Mo5SiB2 in I4/mcm; DFT (r2SCAN); magnetic moment: 0.00 μB/atom
CeAsN in P4/nmm; DFT (r2SCAN); magnetic moment: 0.00 μB/atom
PdZrSe2S2 in R-3m, NSP calculation; r2SCAN+rVV10; formation energy: -1.03 eV/atom
Ba2TbTaO6 in I4/m; DFT (r2SCAN); formation energy: -3.47 eV/atom
CaGeO3 perovskite in Pnma; r2SCAN, averaged at 300 K; mean hole mass: 2.04 mₑ
YbYSn4 in Amm2; DFT (r2SCAN); resistivity at 300 K: 27.1 μΩ cm
ordered Cd0.5Zn0.5As2 in F222; HSE06 with spin-orbit coupling; computed band gap: 1.12 eV
BaPd4Ge12 in Im-3; DFT (r2SCAN); magnetic moment: 0.00 μB/atom